Simulation summary

[rev-vdW-DF2] CH2OH adsorbed on Ir(211) precovered with 1.8 CH2CHCH2 per nm², 1.09 nm² cell: net Bader charge on the adsorbate = -0.12 e, work function change on adsorption = -0.06 eV, highest harmonic wavenumber of the adsorbate = 3325 cm-1
[rev-vdW-DF2] CH₂CH₂I* on Cl-precovered Rh(111), 6.0 Cl nm⁻², in-plane cell area 1.01 nm²: net Bader charge on the adsorbate = 0.17 e, work function change on adsorption = -0.40 eV, highest harmonic wavenumber of the adsorbate = 3056 cm-1
[rev-vdW-DF2] C₂H₅/Ru(0001) with 1.9 EtCp nm⁻² preadsorbed, in-plane cell area 1.59 nm²: net Bader charge on the adsorbate = -0.29 e, work function change on adsorption = -0.11 eV, highest harmonic wavenumber of the adsorbate = 2998 cm-1